Calculated properties

formula; system; functional; remark; result
one aluminum atom on an unsupported 1T-phase ZrS2 monolayer with one sulfur vacancy on the upper side; where it lands from above, in a periodic sheet of 47 atoms; HSE06+rVV10 on r2SCAN+rVV10 geometries; the spin state depends on the k-mesh; "highest occupied level relative to vacuum on the atom side -5.20 eV; ε_LUMO relative to E_vac on the atom's side -4.87 eV"
one Ti atom on suspended single-layer h-BN with a 21.8° tilt GB made of 5-7 rings, N-N bonded; where it lands from above, in a periodic sheet of 96 atoms; HSE06+rVV10 on r2SCAN+rVV10 geometries; the cell has a second, opposite boundary; "highest occupied level relative to vacuum on the atom side -3.44 eV; ε_LUMO relative to E_vac on the atom's side -2.11 eV"
Rh adatom on free-standing 1L 1H-WS2 with a V_W + 3V_S defect complex of adjacent sites, cut from the upper face; where it lands from above, in a periodic sheet of 77 atoms; r2SCAN+rVV10; -; "highest occupied level relative to vacuum on the atom side -5.55 eV; ε_LUMO relative to E_vac on the atom's side -5.26 eV"
one In atom on a free-standing 1H-MoS2 sheet with an isolated Mo vacancy; where it lands, in a periodic sheet of 80 atoms; r2SCAN+rVV10; -; "highest occupied level relative to vacuum on the atom side -5.51 eV; ε_LUMO relative to E_vac on the atom's side -5.18 eV"
one In atom on a free-standing 1H-MoTe2 sheet with an isolated Mo vacancy; where it lands, in a periodic sheet of 62 atoms; HSE06+rVV10 on r2SCAN+rVV10 geometries; -; "highest occupied level relative to vacuum on the atom side -4.90 eV; ε_LUMO relative to E_vac on the atom's side -4.24 eV"
one W atom on free-standing monolayer h-BN with a single B vacancy, at 6% biaxial tension; where it lands, in a periodic sheet of 71 atoms; HSE06+rVV10 on r2SCAN+rVV10 geometries; -; "highest occupied level relative to vacuum on the atom side -4.59 eV; ε_LUMO relative to E_vac on the atom's side -1.99 eV"
free-standing monolayer 1H-WS2 with a vacancy of one W and three of its S neighbours (cut from the upper face); in a periodic sheet of 77 atoms; HSE06+rVV10 on r2SCAN+rVV10 geometries; -; "highest filled level relative to the vacuum (upper face) -5.92 eV; lowest empty level relative to the vacuum (upper face) -4.55 eV"
single Sn atom on freestanding GaS monolayer with one S vacancy in the top S layer; where it lands from above, in a periodic sheet of 63 atoms; HSE06+rVV10 on r2SCAN+rVV10 geometries; -; "highest occupied level relative to vacuum on the atom side -5.92 eV; ε_LUMO relative to E_vac on the atom's side -4.66 eV"